Formula, Symmetry, Functional, Result, lab value
TlCe(CO3)2, C2/c, r2SCAN+U, magnetic moment 0.1 μ_B/atom, -
tetragonal EuCu2Si2, "I4/mmm, tetragonal", DFT (r2SCAN), d(log moment)/d(log volume) 0.04; bulk modulus of elasticity 100 GPa, "bulk modulus = 108 GPa (polycrystal, 298 K, derived from Rayleigh wave modulus as 2 c_R, relation checked by LA phonon velocity, Brillouin scattering)"